DFT results

Q: What does WC give for gallium on the aluminum site (Ga<sub>Al</sub>) in tetragonal Y<sub>3</sub>ZnAl<sub>2</sub> (space group P4/mmm) (1 in every 8 substituted) (remark: doubtful: it includes the strain energy of another functional's geometry)?
A: The energy of substitution is -0.35 eV.

Task: estimate the HSE06 hybrid DFT result for the tetragonal RhCo<sub>4</sub>(110) surface (space group I4/mmm) (film thickness 7.2 Å) (remark: doubtful: the cells may be in different spin or electronic states, so their differences needn't come from the stated change).
Answer: total magnetic moment per atom 1.81 μ_B/atom